Calculated properties

Rb3MoO3F3 (space group R3) was studied in r2SCAN meta-GGA, where its density equals 4.00 g/cm^3, its energy relative to competing phases equals -26 meV atom⁻¹ and its cohesive energy Ec equals 4.56 eV atom⁻¹.
HgCdSiSe4 (space group I-4) was studied in r²SCAN+rVV10, where its density equals 6.05 g/cm^3, its energy relative to competing phases equals 4 meV atom⁻¹ and its cohesive energy Ec equals 3.03 eV atom⁻¹.
Within r2SCAN meta-GGA, TiAl4 intermetallic (space group I4/m) is found to have a density of 3.26 g/cm^3, an energy relative to competing phases of 120 meV atom⁻¹, a cohesive energy Ec of 4.04 eV atom⁻¹ and a D(EF) of 0.65 per eV per atom.
Within r2SCAN meta-GGA, Ni4Zn3Ge (nickel zinc germanide) (space group Im-3m) is found to have a density of 8.94 g/cm^3, an energy relative to competing phases of 19 meV atom⁻¹, a cohesive energy Ec of 3.60 eV atom⁻¹ and a D(EF) of 0.50 per eV per atom.
Within r2SCAN meta-GGA, Na4Ba5W7O28 (sodium barium tungsten oxide) (space group P2) is found to have a density of 5.62 g/cm^3 and a cohesive energy Ec of 6.06 eV atom⁻¹.
Within r²SCAN+rVV10, BaAsO2I (space group Ama2) is found to have a density of 5.33 g/cm^3, an energy relative to competing phases of 29 meV atom⁻¹ and a cohesive energy Ec of 4.50 eV atom⁻¹.
Li4Be2P2S (space group I4/mmm) was studied in r2SCAN meta-GGA, where its density equals 1.85 g/cm^3, its energy relative to competing phases equals 37 meV atom⁻¹ and its cohesive energy Ec equals 3.54 eV atom⁻¹.
ThTi2O6 (space group C2/m) was studied in r²SCAN+rVV10, where its density equals 6.12 g/cm^3, its energy relative to competing phases equals 10 meV atom⁻¹ and its cohesive energy Ec equals 7.36 eV atom⁻¹. Experimentally, it has a density of 6 g/cm³ (β, brannerite, single crystal, directly measured).
Within r2SCAN meta-GGA, CaSb (calcium antimonide) (space group P63/mmc) is found to have a density of 4.14 g/cm^3, an energy relative to competing phases of -20 meV atom⁻¹, a cohesive energy Ec of 3.41 eV atom⁻¹ and a D(EF) of 0.26 per eV per atom.
Within r2SCAN meta-GGA, Mg2Hg intermetallic (space group P-62m) is found to have a density of 6.55 g/cm^3, an energy relative to competing phases of -12 meV atom⁻¹, a cohesive energy Ec of 1.52 eV atom⁻¹ and a D(EF) of 0.27 per eV per atom.
ZnAl3 intermetallic (space group Pm-3m) was studied in r2SCAN meta-GGA, where its density equals 3.87 g/cm^3, its energy relative to competing phases equals 41 meV atom⁻¹, its cohesive energy Ec equals 3.02 eV atom⁻¹ and its D(EF) equals 0.35 per eV per atom.
Within r²SCAN+rVV10, VO2F (space group Cc) is found to have a density of 3.65 g/cm^3, an energy relative to competing phases of 51 meV atom⁻¹ and a cohesive energy Ec of 5.50 eV atom⁻¹.
Within r2SCAN meta-GGA, VMoH4 (vanadium molybdenum hydride) (space group P4/mmm) is found to have a density of 6.11 g/cm^3, an energy relative to competing phases of 21 meV atom⁻¹, a cohesive energy Ec of 3.39 eV atom⁻¹ and a D(EF) of 0.40 per eV per atom.
ScGaO3 (space group R3m) was studied in r2SCAN meta-GGA, where its density equals 4.91 g/cm^3, its energy relative to competing phases equals 35 meV atom⁻¹ and its cohesive energy Ec equals 6.02 eV atom⁻¹.
Within r²SCAN+D4, BiSbI4Cl2 (space group C2/m) is found to have a density of 4.78 g/cm^3 and an energy relative to competing phases of 47 meV atom⁻¹.
Within r2SCAN meta-GGA, K2TiO3 (potassium titanium oxide) (space group Cmcm) is found to have a density of 3.04 g/cm^3, an energy relative to competing phases of -49 meV atom⁻¹ and a cohesive energy Ec of 5.14 eV atom⁻¹. In experiments on it, the density is 3.1 g/cm³.